First-principles data

Crystal & Space group & Case & Method & Remark & Result & experimental value \\
\hline
CoCrSi$_{2}$(001) surface & P2$_{1}$ & thickness t = 4.5 Å & PBEsol & - & work function φ 4.14 eV & - \\
h-magnesium oxide(11$\bar{2}$0) surface & - & thickness t = 5.2 Å & PBE+D4 & - & calculated direct gap E$_{g}$,dir 2.877 eV & bulk MgO (rock-salt, Fm-3m): band gap 8.0 eV (approximate value) \\
Mg4ZnO5 & Immm & - & MACE-MPA-0 (machine-learned potential) & without LO-TO splitting & highest Γ-point phonon frequency 564 1/cm & - \\
Al$_{2}$PAs & Cm & Cd atom occupying an Al lattice site (next to 1 As and 3 P), -3.6% equibiaxial strain in (11$\bar{2}$0) ∥ cubic {110}, replacing 1 in every 18 & LDA & doubtful: it includes the strain energy of another functional's geometry & substitution energy E$_{sub}$ 1.98 eV & - \\
NiSnSb2 & R3m & - & LDA & - & DOS within ~0.2 eV of E$_{F}$ 0.614 states/eV per atom; average v$_{F}$ 5.809 10⁵ m/s & - \\
roquesite (copper indium sulfide) & - & (110) face, thickness t = 9.7 Å & HSE03 & - & calculated bandgap 1.50 eV & bulk CuInS2 (chalcopyrite, I-42d): band gap 1.5 eV \\
Zn$_{2}$SSe & R3m & neutral Zn interstitial, 28 atoms/cell & HSE06@PBE & - & calculated largest energy gap near the Fermi level 1.337 eV; calculated highest occupied to lowest unoccupied eigenvalue gap 1.105 eV & - \\
Mn$_{4}$SbAs$_{3}$ & P$\bar{6}$m2 & - & PET-OMat-S (machine-learned potential) & - & ΔE$_{f}$ -0.18 eV per atom & - \\
TaGeSi(0001) surface & P3$_{2}$12 & thickness t = 6.6 Å & PET-OMAD-S (machine-learned potential) & - & γ$_{surf}$ 2.01 J/m^2 & - \\
magnesium metasilicate (MgSiO$_{3}$) & C2/m & neutral vacant O site (next to 1 Mg and 2 Si), supercell size: 30 atoms, reference: pure elements & revPBE & doubtful: it includes the strain energy of another functional's geometry & defect formation energy 6.09 eV & - \\
Al$_{3}$InGa$_{2}$Te$_{4}$S$_{4}$ & Pm & - & PBE & - & ⟨d$_{NN}$⟩ for In 2.770 Å; ⟨d$_{NN}$⟩ for Al 2.503 Å & - \\
fcc calcium(110) surface & Fm$\bar{3}$m & thickness t = 9.8 Å & PBE & - & DOS within ~0.2 eV of E$_{F}$ 1.380 states/eV per atom & - \\
2H-MoTe2 & P63/mmc & Sb substituting for Te, 25% Sb & r2SCAN+rVV10 & - & a-axis lattice constant 3.501 Å; cell parameter along the c axis 14.01 Å; mean dopant-site bond length (CN = 3) 2.780 Å; relative change in mean atomic volume -3.875 % & - \\
Hf2ZrSe6 & P-3m1 & neutral Hf-on-Zr antisite, 36-atom cell, from the pure elements & PBE+D3(BJ) & - & defect formation energy 0.05 eV & - \\
SnGe$_{2}$SeTe$_{2}$(11$\bar{2}$0) surface & P3m1 & thickness t = 8.4 Å & PET-OMAD-S (machine-learned potential) & - & γ$_{surf}$ 0.26 J/m^2 & - \\
TaNbAsP(010) surface & Imm2 & thickness t = 3.4 Å & PBEsol & - & E$_{vac}$ − E$_{VBM}$ 4.86 eV & - \\